Computed values

At the MACE-MPA-0 (machine-learned potential) level, TlBi2 (P6/mmm) shows a formation energy of -0.04 eV/atom. At the PET-MAD-S 1.6 (machine-learned potential) level, LiTlTe2 (I-42d) shows a formation energy of -0.57 eV/atom. According to PET-OMAD-S (machine-learned potential), trigonal Ag2SrSeTe (P3m1) has a formation energy of -0.77 eV/atom. At the PET-OMat-S (machine-learned potential) level, Nb3Ru4Zn (R-3m) shows a formation energy of -0.26 eV/atom. According to PET-OMat-S (machine-learned potential), a sheet of Ge2SSe (remark: doubtful: it relaxed to a cell whose proportions differ from the given one's by over 8%) has a formation energy of -0.22 eV/atom. According to SOGGA, monoclinic Pt3HfSi4 (Pm) (remark: doubtful: it includes the strain energy of another functional's geometry) has a formation energy of -0.68 eV/atom. At the r²SCAN+SOC level, trigonal In5AlP4Bi2 (P3m1) shows a formation energy of -0.22 eV/atom. At the hybrid DFT (HSE06) level, orthorhombic AlBa2P2 (Cmc21) (remark: doubtful: it includes the strain energy of another functional's geometry) shows a formation energy of -0.97 eV/atom.